When a Cl-on-O substitution (site 1 of 2) in FeBi2ScO6 (space group R3, no. 146) (Cl doping level: 16.7%) is calculated with HSEsol (remark: not the ground state), the computed gap between filled and empty levels is 1.972 eV, the net spin moment of the cell is 4 μB and the largest spin moment on one atom is 3.341 μB.
When a neutral N interstitial in InAlN2 (space group P3m1) (36-atom cell) is calculated with GGA-PBEsol, the computed gap between filled and empty levels is 0.000 eV.
We ran r²SCAN on a neutral Si vacancy defect (site 3 of 3) in GeSi7 (space group I-42m, no. 121) (periodic cell with 32 atoms) and found that its computed gap between filled and empty levels is 0.000 eV.
When P substituting for S in Mg2SSe (space group I-4m2) (1 in 8) is calculated with GGA-PBE, the computed gap between filled and empty levels is 0.000 eV.
When ZrHfSe4 (space group P-3m1, no. 164) is calculated with PBE+D3(BJ), the computed gap between filled and empty levels is 0.106 eV.
When a Ga-on-Si substitution (next to 2 Si and 2 Sn) in SnSi3 (space group P-4m2, no. 115) (1/24 substitution) is calculated with GGA-PBE, the computed gap between filled and empty levels is 0.000 eV.
When a S-on-Br substitution in InOBr (space group Pmmn, no. 59) (S doping level: 25%) is calculated with r²SCAN+D3(BJ) (remark: doubtful), the computed gap between filled and empty levels is 0.862 eV.
When a neutral Sn vacancy in SnSi7 (space group Amm2) (32-atom cell) is calculated with AM05, the computed gap between filled and empty levels is 0.000 eV.
When neutral antisite Ga on the In sublattice (site 3 of 4) in GaIn4As5 (space group Cm, no. 8) (periodic cell with 30 atoms) is calculated with GGA-PBE, the computed gap between filled and empty levels is 0.000 eV.
We ran rVV10 on a neutral Te vacancy defect (site 1 of 4) in Mo2SSeTe2 (space group Cm, no. 8) (periodic cell with 24 atoms) and found that its computed gap between filled and empty levels is 0.071 eV.
We ran GGA-PBE on a neutral Te interstitial in rock-salt PbTe (space group Fm-3m, no. 225) (periodic cell with 32 atoms) and found that its computed gap between filled and empty levels is 0.166 eV.
When a Bi-on-Sn substitution in SnGeSe2 (space group Pmn2_1, no. 31) (Bi doping level: 12.5%) is calculated with DFT-LDA, the computed gap between filled and empty levels is 0.000 eV.